Calculated properties

1. ordered Cd₀.₅Zn₀.₅Sn₀.₅Ge₀.₅O₂ (Pm): rSCAN (remark: doubtful: it includes the strain energy of another functional's geometry) enthalpy of mixing ΔH_mix from the Pm end members CdSn₂ZnO₄ and CdGe₂ZnO₄ 31.23 meV atom⁻¹